{"compound": "amorphous InGaZnO4 of low density (5.24 g/cm³)", "system": "O atom (bonded to 1 In, 1 Ga and 1 Zn; 3.32 Å from the defect) at an O vacancy (charge 0; the missing O was bonded to 2 Ga and 1 Zn; nearest metals Ga at 1.6 Å, Ga at 1.7 Å, Zn at 2.6 Å, Ga at 3.3 Å and Zn at 3.5 Å)", "method": "LAK on r2SCAN geometries", "remark": "such values missed their lab check; a learned potential made the glass", "C_Q (e²qQ/h) of ¹⁷O [MHz]": 5.44}